r2SCAN predicts that NaMoNF3 in Cc has a magnetization M of 0.00 μB/atom.

r2SCAN predicts that monoclinic BiAlO$_3$ (bismuth aluminum oxide) in Cm, monoclinic has a calculated E$_g$^dir of 3.15 eV.

HSE06 predicts that monoclinic AlB$_3$O$_6$ in C2, monoclinic has a calculated electronic band gap of 7.39 eV.

r2SCAN gives hexagonal FeNiGe (iron nickel germanide) in P$\bar{6}$2m, hexagonal a rigidity modulus of 65 GPa and a Young's modulus (Y) of 172 GPa.

r2SCAN predicts that monoclinic VMnB$_2$ (vanadium manganese boride) in C2/c, monoclinic has a ΔE$_f$ of -0.63 eV atom⁻¹.

r2SCAN gives orthorhombic LiEuGaS$_3$ (lithium europium gallium sulfide) in Cmcm, orthorhombic a mean atomic volume of 20.4 Å³ per atom.

PBE gives hexagonal KZnSb (potassium zinc antimonide) in P6$_3$/mmc, hexagonal a ΔE$_f$ of -0.41 eV atom⁻¹.

r²SCAN+rVV10 gives orthorhombic BiSeBr in Pnma, orthorhombic a bulk modulus of 22 GPa.

rev-vdW-DF2 gives RbRuP in P4/nmm a mean atomic volume of 29.1 Å³ per atom.

HSE06 predicts that rhombohedral YBe$_3$As$_3$ (yttrium beryllium arsenide) in R$\bar{3}$, rhombohedral has a calculated electronic band gap of 0.74 eV.

r2SCAN gives MnFeO4 in Cmmm (remark: the magnetic order is undecided) a maximum atomic magnetic moment μ$_{max}$ of 2.46 Bohr magnetons, a magnetization of 0.22 T, an absolute spin polarisation at the Fermi level of 93 % and an E(lowest non-FM order) − E(FM) of -144 meV per magnetic atom.

r2SCAN predicts that InSb in P42/mnm has a magnetization M of 0.00 μB/atom.

r2SCAN predicts that rhombohedral Gd-Mg-Al compound Gd$_2$Mg$_3$Al in R$\bar{3}$m, rhombohedral has a mean atomic volume of 24.6 Å³ per atom.

r²SCAN+rVV10 predicts that tetragonal CdPdCl$_4$ (cadmium palladium chloride) in P$\bar{4}$2$_1$m, tetragonal has a magnetization M of 0.00 μB/atom.

HSE06 predicts that monoclinic LuY$_2$O$_4$F in C2/m, monoclinic has a mean atomic volume of 14.9 Å³ per atom.

r2SCAN predicts that Sc2CuSi2 in P4/mbm has a bulk modulus of 110 GPa.

r2SCAN gives rhombohedral SrSnN$_2$ (strontium tin nitride) in R$\bar{3}$m, rhombohedral a r2SCAN electronic dielectric constant of 7.06.

PBEsol+DMFT at 600 K predicts that β-MnO2 in P42/mnm (double counting: following, kelvin: 600) has a share of the density of states projected onto magnetic ions at the poorer edge of that gap of 58 %.

r²SCAN+rVV10 predicts that tetragonal Li-Pt-Zn compound LiPt$_2$Zn in I4/mmm, tetragonal has a calculated electronic band gap of 0.00 eV.

HSE06 gives monoclinic Lu$_2$TaO$_5$(OH) in Pc, monoclinic a ΔE$_f$ of -3.07 eV atom⁻¹.

r²SCAN+rVV10 gives orthorhombic Ca$_2$CdS$_3$ (calcium cadmium sulfide) in Immm, orthorhombic a ΔE$_f$ of -1.89 eV atom⁻¹.

DD-r²SCANH with spin-orbit coupling gives cubic CsSrCl$_3$ in Pm$\bar{3}$m, cubic a calculated electronic band gap of 8.54 eV.

r2SCAN predicts that CuW3TeI5 in P-1 has a calculated density of 7.02 g/cm^3, a signed distance to the hull of all other phases (positive above) of 38 meV atom⁻¹ and an atomisation energy per atom of 3.82 eV atom⁻¹.

r²SCAN+U predicts that Mn2O3 in Pbcn has a ΔE$_f$ of -1.95 eV atom⁻¹. Experimentally, Mn2O3 (cubic, Ia-3) has a formation enthalpy of -959 kJ/mol.

r²SCANh gives Be2GeSiN4 in I-42m a calculated E$_g$^dir of 4.58 eV, a calculated density of 4.19 g/cm^3 and a signed distance to the hull of all other phases (positive above) of 6 meV atom⁻¹.

G₀W₀@r²SCAN, before the exciton gives orthorhombic Sr$_2$BN$_2$Cl in Pnma, orthorhombic a calculated QP gap E$_g$ (G₀W₀, no e–h interaction) of 4.72 eV.

HSE06 gives monoclinic Al(OH)F$_2$ in C2/c, monoclinic a calculated electronic band gap of 7.77 eV.

r2SCAN predicts that cubic CsAgF$_3$ (cesium silver fluoride) in Pm$\bar{3}$m, cubic has a magnetization M of 0.00 μB/atom.

r2SCAN gives tetragonal YNi$_2$Ge$_2$As in I4/mmm, tetragonal (nonmagnetic calculation) a calculated density of 7.30 g/cm^3, an atomisation energy per atom of 4.71 eV atom⁻¹ and a Fermi-level density of states of 0.33 per eV per atom.

r2SCAN gives monoclinic Ni$_3$VS$_4$ (nickel vanadium sulfide) in C2/m, monoclinic a signed spin polarisation of the current (majority +, minority −) of 72 %.

r2SCAN gives CaLaFeH5 in Imm2 a magnetization M of 0.00 μB/atom.

r2SCAN predicts that tetragonal KCoS$_2$ (potassium cobalt sulfide) in I$\bar{4}$2d, tetragonal has a calculated density of 3.02 g/cm^3, a signed distance to the hull of all other phases (positive above) of 49 meV atom⁻¹, an atomisation energy per atom of 3.67 eV atom⁻¹ and a Fermi-level density of states of 0.07 per eV per atom.